Calculated properties

At the MACE-MPA-0 (machine-learned potential) level, Co2AlGa2 (P-3m1) shows an elastic tensor component C44 of 53.51 GPa, an isotropic Poisson ratio (VRH) of 0.284, a polycrystalline P-wave velocity of 5.473 km s⁻¹, a speed of sound (shear waves, polycrystal) of 3.008 km s⁻¹ and an elastic-constant Debye temperature TD of 415.7 K.
According to PET-OMat-S (machine-learned potential), ScTi4Ga5 (P4/mmm) has an elastic tensor component C44 of 91.87 GPa, an isotropic Poisson ratio (VRH) of 0.275, a polycrystalline P-wave velocity of 5.427 km s⁻¹, a speed of sound (shear waves, polycrystal) of 3.023 km s⁻¹ and an elastic-constant Debye temperature TD of 395.1 K.
According to MACE-MPA-0 (machine-learned potential), NiAg7 (I4/mmm) has an elastic tensor component C44 of 45.79 GPa, an isotropic Poisson ratio (VRH) of 0.351, a polycrystalline P-wave velocity of 3.617 km s⁻¹, a speed of sound (shear waves, polycrystal) of 1.733 km s⁻¹ and an elastic-constant Debye temperature TD of 225.1 K.
At the PET-OMat-S (machine-learned potential) level, CdZn4S2Se3 (R3m) shows an elastic tensor component C44 of 22.21 GPa, an isotropic Poisson ratio (VRH) of 0.304, a polycrystalline P-wave velocity of 4.356 km s⁻¹, a speed of sound (shear waves, polycrystal) of 2.312 km s⁻¹ and an elastic-constant Debye temperature TD of 268.9 K.
At the DFT (PBEsol) level, rock salt yttrium monoselenide shows an elastic tensor component C44 of 14.32 GPa, an isotropic Poisson ratio (VRH) of 0.325, a polycrystalline P-wave velocity of 4.714 km s⁻¹, a speed of sound (shear waves, polycrystal) of 2.401 km s⁻¹ and an elastic-constant Debye temperature TD of 281.9 K.
At the PET-OMat-S (machine-learned potential) level, BaLa2Se3 (P-3m1) shows an elastic tensor component C44 of 43.03 GPa, an isotropic Poisson ratio (VRH) of 0.284, a polycrystalline P-wave velocity of 3.908 km s⁻¹, a speed of sound (shear waves, polycrystal) of 2.145 km s⁻¹ and an elastic-constant Debye temperature TD of 226.7 K.
According to PET-OMat-S (machine-learned potential), CaPtAl4Ge2 (R-3m) has an elastic tensor component C44 of 34.86 GPa, an isotropic Poisson ratio (VRH) of 0.287, a polycrystalline P-wave velocity of 4.733 km s⁻¹, a speed of sound (shear waves, polycrystal) of 2.587 km s⁻¹ and an elastic-constant Debye temperature TD of 315.0 K.
At the MACE-MPA-0 (machine-learned potential) level, Na2InBiBr6 (R3) shows an elastic tensor component C44 of 5.75 GPa, an isotropic Poisson ratio (VRH) of 0.351, a polycrystalline P-wave velocity of 2.331 km s⁻¹, a speed of sound (shear waves, polycrystal) of 1.117 km s⁻¹ and an elastic-constant Debye temperature TD of 113.4 K.
According to MACE-MPA-0 (machine-learned potential), Ba2CuFeO3S (P4/nmm) has an elastic tensor component C44 of 42.04 GPa, an isotropic Poisson ratio (VRH) of 0.290, a polycrystalline P-wave velocity of 4.872 km s⁻¹, a speed of sound (shear waves, polycrystal) of 2.650 km s⁻¹ and an elastic-constant Debye temperature TD of 342.9 K.
According to MACE-MPA-0 (machine-learned potential), CoPt2Pd5 (I4/mmm) has an elastic tensor component C44 of 91.55 GPa, an isotropic Poisson ratio (VRH) of 0.341, a polycrystalline P-wave velocity of 4.493 km s⁻¹, a speed of sound (shear waves, polycrystal) of 2.205 km s⁻¹ and an elastic-constant Debye temperature TD of 298.9 K.
According to PET-OMat-S (machine-learned potential), FeZnSn2O6 (R3) has an elastic tensor component C44 of 25.19 GPa, an isotropic Poisson ratio (VRH) of 0.369, a polycrystalline P-wave velocity of 5.551 km s⁻¹, a speed of sound (shear waves, polycrystal) of 2.530 km s⁻¹ and an elastic-constant Debye temperature TD of 370.2 K.
According to PET-MAD-S 1.6+D3(BJ) (machine-learned potential), Mg5ZnS4Te2 (P3m1) has an elastic tensor component C44 of 14.19 GPa, an isotropic Poisson ratio (VRH) of 0.345, a polycrystalline P-wave velocity of 4.864 km s⁻¹, a speed of sound (shear waves, polycrystal) of 2.364 km s⁻¹ and an elastic-constant Debye temperature TD of 270.6 K.
According to PET-OMat-S (machine-learned potential), KMn4As3 (P4/mmm) (remark: doubtful: it relaxed to a cell whose proportions differ from the given one's by over 8%) has an elastic tensor component C44 of 22.17 GPa, an isotropic Poisson ratio (VRH) of 0.246, a polycrystalline P-wave velocity of 3.769 km s⁻¹, a speed of sound (shear waves, polycrystal) of 2.187 km s⁻¹ and an elastic-constant Debye temperature TD of 271.0 K.
According to PET-OMat-S (machine-learned potential), Zr2PtIr3Si4 (P-4m2) has an elastic tensor component C44 of 59.55 GPa, an isotropic Poisson ratio (VRH) of 0.365, a polycrystalline P-wave velocity of 5.028 km s⁻¹, a speed of sound (shear waves, polycrystal) of 2.318 km s⁻¹ and an elastic-constant Debye temperature TD of 308.2 K.
At the EAM (force field) level, Fe4CoPt3 (P4/mmm) shows an elastic tensor component C44 of 95.18 GPa, an isotropic Poisson ratio (VRH) of 0.389, a polycrystalline P-wave velocity of 3.819 km s⁻¹, a speed of sound (shear waves, polycrystal) of 1.629 km s⁻¹ and an elastic-constant Debye temperature TD of 237.0 K.
According to SevenNet-0 (machine-learned potential), Mn2Co5 (R-3m) has an elastic tensor component C44 of 73.09 GPa, an isotropic Poisson ratio (VRH) of 0.367, a polycrystalline P-wave velocity of 7.017 km s⁻¹, a speed of sound (shear waves, polycrystal) of 3.219 km s⁻¹ and an elastic-constant Debye temperature TD of 488.6 K.
At the MACE-MPA-0 (machine-learned potential) level, Y2CuAgO4 (P-6m2) shows an elastic tensor component C44 of 13.94 GPa and an isotropic Poisson ratio (VRH) of 0.359.
According to SevenNet-l3i5 (machine-learned potential), Y2GeC (P6_3/mmc) has an elastic tensor component C44 of 52.05 GPa, an isotropic Poisson ratio (VRH) of 0.272, a polycrystalline P-wave velocity of 5.143 km s⁻¹, a speed of sound (shear waves, polycrystal) of 2.878 km s⁻¹ and an elastic-constant Debye temperature TD of 346.9 K.
At the MACE-MPA-0 (machine-learned potential) level, CrNb4 (I4/m) shows an elastic tensor component C44 of 4.84 GPa and an isotropic Poisson ratio (VRH) of 0.442.
According to DFT (PBEsol), Fe2CoPtNi2 (P4mm) has an elastic tensor component C44 of 112.8 GPa, an isotropic Poisson ratio (VRH) of 0.322, a polycrystalline P-wave velocity of 5.474 km s⁻¹, a speed of sound (shear waves, polycrystal) of 2.806 km s⁻¹ and an elastic-constant Debye temperature TD of 413.0 K.
According to SevenNet-l3i5 (machine-learned potential), Ag2CuTiSe4 (I-4) has an elastic tensor component C44 of 13.08 GPa, an isotropic Poisson ratio (VRH) of 0.406, a polycrystalline P-wave velocity of 3.555 km s⁻¹, a speed of sound (shear waves, polycrystal) of 1.414 km s⁻¹ and an elastic-constant Debye temperature TD of 162.4 K.
According to DFT (r2SCAN), Ag2FeSe2O6 (R-3m) (remark: not the ground state) has an elastic tensor component C44 of -20.83 GPa and a largest local spin magnetic moment μ_spin of 3.578 μB.
According to MACE-MPA-0 (machine-learned potential), Sc3Mn2Pd (P4/mmm) has an elastic tensor component C44 of 45.90 GPa, an isotropic Poisson ratio (VRH) of 0.290, a polycrystalline P-wave velocity of 4.498 km s⁻¹, a speed of sound (shear waves, polycrystal) of 2.448 km s⁻¹ and an elastic-constant Debye temperature TD of 312.8 K.
At the MACE-MPA-0 (machine-learned potential) level, Co2Ir4GaAl (P4/mmm) shows an elastic tensor component C44 of 130.3 GPa, an isotropic Poisson ratio (VRH) of 0.380, a polycrystalline P-wave velocity of 4.782 km s⁻¹, a speed of sound (shear waves, polycrystal) of 2.104 km s⁻¹ and an elastic-constant Debye temperature TD of 297.8 K.
According to MACE-MPA-0 (machine-learned potential), Ti5N4 (I4/m) has an elastic tensor component C44 of 138.2 GPa, an isotropic Poisson ratio (VRH) of 0.223, a polycrystalline P-wave velocity of 8.980 km s⁻¹, a speed of sound (shear waves, polycrystal) of 5.360 km s⁻¹ and an elastic-constant Debye temperature TD of 800.5 K.
At the PET-MAD-S 1.6 (machine-learned potential) level, HfPo (P6_3/mmc) shows an elastic tensor component C44 of 43.97 GPa, an isotropic Poisson ratio (VRH) of 0.261, a polycrystalline P-wave velocity of 3.473 km s⁻¹, a speed of sound (shear waves, polycrystal) of 1.975 km s⁻¹ and an elastic-constant Debye temperature TD of 221.3 K.
At the SevenNet-l3i5 (machine-learned potential) level, YIn2AlN4 (P4/mmm) shows an elastic tensor component C44 of 97.81 GPa, an isotropic Poisson ratio (VRH) of 0.284, a polycrystalline P-wave velocity of 6.802 km s⁻¹, a speed of sound (shear waves, polycrystal) of 3.736 km s⁻¹ and an elastic-constant Debye temperature TD of 531.2 K.
According to MACE-MPA-0 (machine-learned potential), LaCdGa2Al4 (P4/mmm) (remark: doubtful: it relaxed to a cell whose proportions differ from the given one's by over 8%) has an elastic tensor component C44 of 37.33 GPa, an isotropic Poisson ratio (VRH) of 0.349, a polycrystalline P-wave velocity of 4.454 km s⁻¹, a speed of sound (shear waves, polycrystal) of 2.147 km s⁻¹ and an elastic-constant Debye temperature TD of 262.4 K.
According to DFT (PBEsol), ScInSe2 (R-3m) (constrained to the DyInSe2 lattice) has an elastic tensor component C44 of 22.14 GPa, an isotropic Poisson ratio (VRH) of 0.225, a polycrystalline P-wave velocity of 3.498 km s⁻¹, a speed of sound (shear waves, polycrystal) of 2.083 km s⁻¹ and an elastic-constant Debye temperature TD of 229.3 K.
According to MACE-MPA-0 (machine-learned potential), VCrMo2C2N2 (P-3m1) has an elastic tensor component C44 of 155.4 GPa, an isotropic Poisson ratio (VRH) of 0.308, a polycrystalline P-wave velocity of 9.036 km s⁻¹, a speed of sound (shear waves, polycrystal) of 4.758 km s⁻¹ and an elastic-constant Debye temperature TD of 748.6 K.
According to PET-OMAD-S (machine-learned potential), YSc2As3 (I4/mmm) has an elastic tensor component C44 of 35.10 GPa, an isotropic Poisson ratio (VRH) of 0.255, a polycrystalline P-wave velocity of 5.401 km s⁻¹, a speed of sound (shear waves, polycrystal) of 3.099 km s⁻¹ and an elastic-constant Debye temperature TD of 369.9 K.
According to SevenNet-0 (machine-learned potential), Ni9ZnSb2 (P4/mmm) has an elastic tensor component C44 of 64.15 GPa, an isotropic Poisson ratio (VRH) of 0.370, a polycrystalline P-wave velocity of 5.224 km s⁻¹, a speed of sound (shear waves, polycrystal) of 2.373 km s⁻¹ and an elastic-constant Debye temperature TD of 344.4 K.